According to DFT (PBEsol), orthorhombic Pb4Zr2HfTiO12 (Amm2) has an energy of mixing from Pb2ZrTiO6 and Pb2ZrHfO6 in the Pmm2 structure of 4.179 meV/atom.